Simulation summary

Formula, Space group, System, Theory, Magnetic moment on the V atom [μ_B]
Ni2Si, Pnma, "V on Ni's site, the lowest of the inequivalent sites", optB86b-vdW on r²SCAN geometries, 0.46